Calculated properties

BiSnSe3 [P21/m] by r2SCAN+rVV10 => average volume per atom 28.6 Å^3/atom
SrAg2Zn [Pnma] by r2SCAN => plasma frequency 4.19 eV, root mean square (RMS) electron velocity on the Fermi surface 5.75 ×10⁵ m/s, product of resistivity and mean free path 17.2 ×10⁻¹⁶ Ω m², lowest plasma frequency ω<sub>p</sub> 3.53 eV, largest intraband plasma frequency 5.19 eV, resistivity–mean free path product along the best axis 11.5 ×10⁻¹⁶ Ω m²
Li2RbBr2Cl [#63] by r2SCAN+rVV10 => electron mass parallel to the a-axis 0.40 m₀, electron effective mass along b 0.40 m₀, electron mass parallel to the c-axis 0.41 m₀
manganostibite (Mn<sub>7</sub>SbO<sub>8</sub>(AsO<sub>4</sub>)) by r2SCAN+U => bulk-to-shear modulus ratio 2.81, compressional wave velocity 6.31 km s⁻¹, transverse sound velocity 3.10 km s⁻¹, mean acoustic wave velocity 3.48 km s⁻¹, characteristic Debye temperature Θ 450 K, minimum lattice contribution to the thermal conductivity 1.3 W/m·K
RbBiCl<sub>14</sub> [P1] by r2SCAN+rVV10 => absolute value of eQV_zz/h at the bismuth nucleus 175 MHz, highest zero-field quadrupole resonance frequency of the Bi nuclei 28.6 MHz
AlTi<sub>2</sub>O<sub>5</sub> [Cmcm] by r2SCAN+U => average net Bader charge per Al atom 2.59 e, average net Bader charge per Ti atom 2.22 e, average net Bader charge per O atom -1.41 e
LaCuZn [P-6m2] by r2SCAN => mean La Bader volume 23.3 Å³, mean Cu Bader volume 20.7 Å³, mean Zn Bader volume 20.9 Å³
C<sub>8</sub>H<sub>5</sub>BrN<sub>4</sub> [P2<sub>1</sub>/c] by r2SCAN+rVV10 shifted to the HSE06 gap => long-wavelength refractive index 1.88, optical permittivity ε<sub>opt</sub> 3.53, optical constant n at 589 nm 1.94, Δn(λ → ∞) 0.517, optical birefringence at 589 nm 0.591, ν<sub>d</sub> 18